Simulation summary

crystal  method  remark  work of separation [J/m²]
tetragonal Ni₃P (110) on rhombohedral GeSb₂Te₄ (0001)  r2SCAN+rVV10  this method failed a lab check: work of separation  0.945